DFT results

With DFT-PBEsol, we obtain for Ru₃Ir₂Co [P3̄m1] (+1.5% axial strain in the [0001] direction) a mean transverse strain of -0.241 %. Calculations on rutile titanium dioxide (-1% axial strain in the [001] direction) with DFT-PBEsol yield a mean transverse strain of 0.335 %. With DFT-PBE, we obtain for InGaN₂ [P3m1] (-1.2% axial strain in the [11̄00] direction) a mean transverse strain of 0.319 %. Calculations on Mg₆ZnO₇ [R3̄m] (+1.6% axial strain in the [0001] direction) with DFT-PBE yield a mean transverse strain of -0.250 %. Calculations on Sn₃STe₂ [P3̄m1] (-2% axial strain in the [0001] direction) with DFT-PBEsol yield a mean transverse strain of 0.671 %. With DFT-PBEsol, we obtain for ilmenite TiFeO₃ (+2% axial strain in the [0001] direction) a mean transverse strain of -0.544 %. Calculations on niobium dioxide (NbO₂) [I4₁/amd] (+1.5% axial strain in the [001] direction) with DFT-PBEsol yield a mean transverse strain of -0.087 %. With DFT-PBE, we obtain for Co₃Al [P3̄m1] (-3% axial strain in the [112̄0] direction) a mean transverse strain of 0.792 %. With DFT-PBE, we obtain for WGeSi [I4mm] (-1.2% axial strain in the [110] direction) a mean transverse strain of 0.181 %. With DFT-PBE, we obtain for magnesium metasilicate (MgSiO₃) [R32] (-2.4% axial strain in the [11̄00] direction) a mean transverse strain of 0.631 %. Calculations on delafossite PdCoO2 [R-3m] (-3% uniaxial strain along [1-100]) with DFT-PBEsol yield a mean transverse strain of 0.828 %. With DFT-PBEsol, we obtain for Sr2TiRuO6 [I4/m] (+1.5% uniaxial strain along [001]) a mean transverse strain of -0.441 %.